Calculated properties

We ran ωB97M-V//r2SCAN+rVV10 on thiophene adsorbed on fluorinated α-Al2O3(0001), with 15.3 bridging F per nm² (coverage 0.73 per nm², intact) (remark: not checked against measurements) and found that its adsorption energy, negative when adsorption is favourable is -0.37 eV. We ran HSE06-D3//r2SCAN+rVV10 on GeH4 adsorbed on α-cristobalite SiO2(101) with 2.4 OSiMe3 and 2.4 OH per nm² (coverage 0.61 per nm², intact) (remark: not checked against measurements; one of several forms of this termination) and found that its adsorption energy, negative when adsorption is favourable is -0.36 eV.